DFT results

With rev-vdW-DF2, we obtain for GeGa4Te7 (P-3m1, no. 164) a mass per unit volume of 6.415 g/cc, a mean nearest-neighbour (NN) spacing of 2.821 Å, an a of 4.108 Å, a unit-cell edge length c of 22.04 Å and a mean distance d_avg of the 6 nearest atoms from the Ga site of 2.892 Å. With rSCAN, we obtain for HfZr5N6 (P-6m2) (+2% biaxial strain in the (10-10) plane) a N(E) within ~0.4 eV of E_F of 0.287 states/eV per atom. With HSE06, we obtain for PbFe2TiO6 (R3, no. 146) (on the lattice of BaFe2TiO6) a net magnetization of 0.0 μB per atom. With PBEsol, we obtain for Ge6TeSe5 (Cm, no. 8) (+1.2% uniaxial strain along [001]) an a of 6.986 Å, a b lattice parameter of 11.84 Å, a unit-cell edge length c of 6.938 Å, a mass per unit volume of 5.857 g/cc, a mean nearest-neighbour (NN) spacing of 2.664 Å and a shortest bond length from Te to its first coordination sphere of 2.802 Å. Calculations on Al3PAs2 (I-4m2, no. 119) (+3.6% uniaxial strain along [001]) with LDA yield a calculated direct band gap of 1.675 eV. Calculations on InAuSb2 (P-4m2, no. 115) with r2SCAN yield a Debye temperature (elastic) of 113.1 K. Calculations on IrO2 (P42/mnm) (-2% uniaxial strain along [001]) with r2SCAN yield a mean transverse strain ε_trans of 0.723 %. With PET-OMat-S (machine-learned potential), we obtain for hexagonal molybdenum phosphide a C44 of 175.9 GPa.